r2SCAN predicts that a (110)-oriented surface of MgAl₇ [Fm-3m] (top layer a half layer of Al, then MgAl₃) has a work function of 4.04 eV.
r2SCAN gives the (0001) surface of Hf6PtAl2 [P-62m] (ending in Hf3Al2 over Hf3Pt) a work function of 3.32 eV.
r2SCAN predicts that a (100)-oriented surface of SrCa₂LaIr [P4/mmm] (top layer CaLaIr, then SrCa) has a work function of 2.80 eV.
r2SCAN+rVV10 predicts that the (110) surface of Sr5Sn2P6 [Pbam] (ending in Sr over P, Sr and SnP2) has a work function of 2.09 eV.
Experiment gives TaN (phase not stated) a work function of 4.3 eV (film, approximate, gate metal). r2SCAN predicts that a (10-10)-oriented surface of ε-tantalum nitride [P-62m] (top layer Ta, then N) has a work function of 4.55 eV.
r2SCAN predicts that a (111)-oriented surface of cubic Laves phase EuRh₂ (top layer a half layer of Rh, then Eu) has a work function of 2.54 eV.
r2SCAN predicts that a (010)-oriented surface of YWB₄ [Pbam] (top layer B, then B and Y) has a work function of 4.32 eV.
r2SCAN predicts that the (101) surface of YbSb2S4 [Pnma] (ending in S over Sb) has a work function of 4.87 eV.
r2SCAN predicts that a (10-11)-oriented surface of NdAu₃Al₇ [R-3c] (top layer Al, then AuAl and Nd) has a work function of 4.04 eV.
r2SCAN gives the (10-2) surface of SrCa(O2)2 [C2] (ending in O over O and SrCa) a work function of 5.05 eV.
r2SCAN predicts that a (100)-oriented surface of Cu3Au-type Pt₃Sn (top layer PtSn, then 2 Pt) has a work function of 4.65 eV.
r2SCAN predicts that a (10-1)-oriented surface of Fe₅O₇ [C2/m] (top layer FeO, then O) has a work function of 5.78 eV.